Calculated properties

r2SCAN predicts that a Zn atom (bonded to 4 O; 3.38 Å from the defect) at an O vacancy holding one H (charge -1; as H on metal; the missing O was bonded to 2 In and 2 Ga; nearest metals Ga at 2.1 Å, In at 2.4 Å, Ga at 2.4 Å, In at 2.8 Å and In at 3.2 Å) in amorphous InGaZnO<sub>4</sub> cooled from the melt at 270 K/ps (remark: such values missed their lab check; a learned potential made the glass; it may ionize in a larger cell; metals trap two of the electrons, and in HSE06 such forms are almost never as stable as charge +1; includes a lasting rearrangement of the glass) has a C_Q(⁶⁷Zn) of 16.4 MHz and an asymmetry η<sub>Q</sub> of the quadrupole coupling tensor of 0.25.